We ran DFT-r2SCAN on SrLa<sub>3</sub>Bi<sub>2</sub> [Immm] and found that its mean distance from La to its 5 nearest neighbours is 3.446 Å.